{"compound": "Rb3Ba", "space_group": "R-3m, no. 166", "method": "r2SCAN meta-GGA", "cell volume per atom [Å³ per atom]": 85.2}
{"compound": "CoRhGe", "space_group": "Cmcm", "method": "GGA-PBEsol", "maximum local moment m_max [Bohr magnetons]": 1.12, "saturation magnetisation μ_0M_s [T]": 0.00, "absolute DOS spin polarization at E_F [%]": 0.0, "E(lowest non-FM order) − E(FM) [meV per magnetic atom]": -39}
{"compound": "KLaNiO3", "space_group": "P4/mmm, no. 123", "method": "r2SCAN+U", "formation energy per atom [eV/atom]": -2.20}
{"compound": "Ti3Fe4Sb3", "space_group": "P3m1, no. 156", "method": "r2SCAN meta-GGA", "ρ_calc [g/cc]": 7.59, "decomposition energy ΔE_d (compound minus competing phases) [meV atom⁻¹]": 88, "energy of cohesion [eV/atom]": 4.29, "total density of states (TDOS) at E_F [per eV per atom]": 0.54}